CuAlNF in P3m1
functional: BLYP
remark: doubtful
reciprocal of the direction-averaged inverse hole effective mass: 4.266 m_0

ScNbO<sub>4</sub> in Cmmm, (010)-plane biaxial strain: +2.4%
functional: PBEsol
reciprocal of the direction-averaged inverse hole effective mass: 2.143 m_0